First-principles data

Y₂VAsO₈(100) (I-4m2), film thickness 3.5 Å | HSE06 | average nearest-neighbor distance ⟨dNN⟩: 1.793 angstrom | film thickness t from the outermost nuclear positions: 2.573 angstrom | shortest interatomic distance d_min: 1.681 angstrom
NbW6Mo (Cmmm), Hf substituting for Nb, 1 in 4 | vdW-DF2 (remark: doubtful: it includes the strain energy of another functional's geometry) | energy of substitution: 0.25 eV
SrBeSbH(11-20) (P3m1), film thickness 16.8 Å | HSE06 | electron affinity (EA): 2.86 eV
Ta₂MoN₃ (P-62m) | r²SCAN+SOC | DOS within ~0.2 eV of EF: 0.612 states/eV per atom
In₃AlN₂P₂ (P3m1), Al_P (q = 0) (next to 4 In), 32-site supercell | optB88-vdW | DOS within ~0.4 eV of EF: 0.067 states/eV per atom
Mn₂Fe₂Co (I4/mmm) | HSEsol | DOS within ~0.4 eV of EF: 0.394 states/eV per atom | degree of spin polarisation around EF: -41.42 % | largest local magnetic moment (spin contribution): 3.633 μB
BaPtAl₂(11-20) (R3m), film thickness 10.9 Å | rMS-RPBEl (remark: doubtful) | DOS within ~0.2 eV of EF: 0.527 states/eV per atom
Fe₉Al₂In₁₀ (C2) | PET-OMat-S (machine-learned potential) | G_VRH: 41.10 GPa | isotropic Young's modulus in the Voigt–Reuss–Hill (VRH) scheme: 106.5 GPa | maximum phonon frequency at Γ (simulation cell): 335.4 cm-1 | ΔE_mix vs. C2/m Fe₃Al₄ and C2/m Fe₃In₄: 21.91 meV atom⁻¹ | Poisson's ratio from the Hill-averaged bulk and shear moduli: 0.295 | longitudinal acoustic velocity (polycrystalline average): 4.258 km/s